Calculated properties

W2Mo2Se7S [P1, No. 1]
functional: DFT-LDA
remark: doubtful: it includes the strain energy of another functional's geometry
formation energy: -0.71 eV/atom